Density, by material and method

BaMnS2 (Pnma). Calculations give 4.19 g/cm³ with r2SCAN and 4.26 g/cm³ with r2SCAN+rVV10. In the lab it is 4.11 g/cm³ (SrZnO2 type, pycnometry) and 4.19 g/cm³ (SrZnO2 type, X-ray diffraction).

BaCu2SnSe4 (Ama2). Calculations give 5.43 g/cm³ with r2SCAN, 5.287 g/cm³ with PBE and 5.39 g/cm³ with HSE06. Experiment gives 5.555 g/cm³ (orthorhombic, calculated from X-ray cell) and 5.501 g/cm³ (orthorhombic, calculated from X-ray cell).

TiOCl (Pmmn). Calculations give 3.4 g/cm³ with rev-vdW-DF2, 3.07 g/cm³ with r2SCAN+U and 3.12 g/cm³ with r2SCAN. Experiment gives 3.14 g/cm³ (orthorhombic).

Rh2O3(III). Calculations give 8.13 g/cm³ with r2SCAN. Measurements give 8.19 g/cm³ (III, orthorhombic, X-ray density, metastable at room temperature, X-ray diffraction).

Rb2TiF6 (P-3m1). Calculations give 3.84 g/cm³ with r2SCAN, 3.54 g/cm³ with PBE and 3.97 g/cm³ with r2SCAN+rVV10. Measurements give 3.6 g/cm³.

SeO2 (P42/mbc). Calculations give 4.27 g/cm³ with HSE06+D3, 4.189 g/cm³ with r2SCAN+D3(BJ) and 4.05 g/cm³ with r2SCAN. Experiment gives 4.161 g/cm³ (downeyite, X-ray) and 4.162 g/cm³ (selenolite).

UCo (I213). Calculations give 16.4 g/cm³ with PBEsol, 15.72 g/cm³ with PBE and 16.09 g/cm³ with r2SCAN. Experiment gives 15.37 g/cm³ (body-centered cubic).

Sr2SnSe5 (P21212). Calculations give 5.3 g/cm³ with r2SCAN+rVV10. Experiment gives 5.34 g/cm³ (orthorhombic, 200 K, calculated from X-ray cell).

Fe2TiO5 (C2/c). Calculations give 4.79 g/cm³ with HSE06, 4.8 g/cm³ with r2SCAN and 4.74 g/cm³ with r2SCAN+U. In the lab it is 4.81 g/cm³ (monoclinic, V3O5 type, single crystal, directly measured density, not X-ray).

GdCl3 (P63/m). Calculations give 4.46 g/cm³ with r2SCAN, 4.665 g/cm³ with PBEsol and 4.357 g/cm³ with PBE. In the lab it is 4.52 g/cm³, 4.62 g/cm³ (288 to 298 K), 4.542 g/cm³ (hexagonal, 298 K, X-ray density) and 4.412 g/cm³.

hexagonal CsMgCl3. Calculations give 2.985 g/cm³ with HSE06, 3.07 g/cm³ with r2SCAN and 2.912 g/cm³ with PBE. Measurements give 3.09 g/cm³ (hexagonal, CsNiCl3 type, single crystal, X-ray density) and 3.07 g/cm³ (hexagonal, CsNiCl3 type, single crystal, directly measured density).

AmI3 (Cmcm). Calculations give 6.92 g/cm³ with r2SCAN+rVV10. In the lab it is 6.9 g/cm³ (orthorhombic, 298 K) and 6.95 g/cm³ (PuBr3 type).

CaC2-type BaO2. Calculations give 5.67 g/cm³ with PBE0, 5.65 g/cm³ with r2SCAN and 5.664 g/cm³ with HSE06. Measurements give 5.43 g/cm³ (tetragonal).

Cu2S (Fm-3m). Calculations give 6.082 g/cm³ with PBE, 6.34 g/cm³ with r2SCAN+rVV10 and 6.432 g/cm³ with PBEsol. Measurements give 5.6 g/cm³ (β, cubic CaF2 type).

Na3AlH6 (P21/c). Calculations give 1.47 g/cm³ with PBE, 1.52 g/cm³ with r2SCAN and 1.53 g/cm³ with r2SCAN+rVV10. In the lab it is 1.455 g/cm³ and 1.45 g/cm³.

Sr(ClO3)2 (Fdd2). Calculations give 3.13 g/cm³ with r2SCAN+rVV10 and 3.11 g/cm³ with r2SCAN. In the lab it is 3.152 g/cm³ (specific gravity) and 3.15 g/cm³ (288 to 298 K).